## V2Ni2PtPd (Pmm2, orthorhombic), -0.5% biaxial strain in the (100) plane
DFT-r2SCAN results
longest Pd–X distance (X = first-shell neighbor): 2.678 angstrom
strain perpendicular to the (100) plane: 0.456 %

## IrPdO4 (Cmmm, orthorhombic), +2.25% biaxial strain in the (001) plane
DFT-r2SCAN results
longest Pd–X distance (X = first-shell neighbor): 2.049 angstrom
strain perpendicular to the (001) plane: -1.627 %

## PdAgO2 (Pmmm, orthorhombic)
DFT-r2SCAN results
longest Pd–X distance (X = first-shell neighbor): 2.007 angstrom

## Pd6CuAu2Zn3 (Cmmm), at 20 GPa
DFT-r2SCAN results
longest Pd–X distance (X = first-shell neighbor): 3.068 angstrom
dilatation ΔV/V: -9.079 %

## Pd2B (Pnnm, orthorhombic), -1.2% biaxial strain in the (100) plane
DFT-r2SCAN results
longest Pd–X distance (X = first-shell neighbor): 2.135 angstrom
strain perpendicular to the (100) plane: 1.752 %

## YPd (Cmcm), +2.4% uniaxial strain along [010]
DFT-r2SCAN results
longest Pd–X distance (X = first-shell neighbor): 3.021 angstrom
⟨ε⊥⟩: -0.842 %

## CsKPdCl4 (Pmmm, orthorhombic), -3% biaxial strain in the (001) plane
DFT-r2SCAN results
longest Pd–X distance (X = first-shell neighbor): 2.317 angstrom
strain perpendicular to the (001) plane: 1.913 %

## CeZrPd2Sb2 (C2/m, monoclinic), -1.5% uniaxial strain along [11-20]
DFT-PBEsol results
longest Pd–X distance (X = first-shell neighbor): 2.951 angstrom
⟨ε⊥⟩: 0.589 %

## MgPd5 (Cmmm), +2.4% biaxial strain in the (001) plane
DFT-r2SCAN results
longest Pd–X distance (X = first-shell neighbor): 2.838 angstrom
strain perpendicular to the (001) plane: -3.533 %

## V5Pd (Cmmm), at 4.5 GPa
DFT-r2SCAN results
longest Pd–X distance (X = first-shell neighbor): 2.978 angstrom
dilatation ΔV/V: -2.119 %

## BaPd2Sn2 (C2/m), +1.6% uniaxial strain along [100]
DFT-r2SCAN results
longest Pd–X distance (X = first-shell neighbor): 2.996 angstrom
⟨ε⊥⟩: -0.463 %

## Pd3Cu5 (Cmmm)
DFT-r2SCAN results
longest Pd–X distance (X = first-shell neighbor): 2.765 angstrom